First-principles data

AuK<sub>2</sub>P (Cmcm), sulfur-on-phosphorus substitution / HSE06 / (0/+) charge transition level above the VBM: 1.46 eV / (0/+) charge transition level below the CBM: 0.04 eV
SrZn<sub>2</sub>As<sub>2</sub>O<sub>8</sub> (P2<sub>1</sub>/c), nitrogen-on-oxygen substitution, site 4e at 0.28 0.63 0.0 / HSE06 / (0/+) charge transition level above the VBM: 1.16 eV / (0/+) charge transition level below the CBM: 3.91 eV / (−/0) charge transition level above the VBM: 2.92 eV / (−/0) charge transition level below the CBM: 2.16 eV
dithorium oxide phosphate (Th<sub>2</sub>O(PO<sub>4</sub>)<sub>2</sub>) (Cmce), carbon-on-oxygen substitution, site 16g at 0.17 0.18 0.42 / HSE06 (remark: further charges may be stable) / (−/0) charge transition level above the VBM: 3.58 eV / (−/0) charge transition level below the CBM: 3.38 eV / (2−/−) charge transition level above the VBM: 4.60 eV / (2−/−) charge transition level below the CBM: 2.36 eV
gallium monoarsenide (GaAs), interstitial tantalum atom / DD-RSH-CAM / (+/2+) charge transition level above the VBM: 1.02 eV / (+/2+) charge transition level below the CBM: 0.51 eV / (0/+) charge transition level above the VBM: 1.38 eV / (0/+) charge transition level below the CBM: 0.15 eV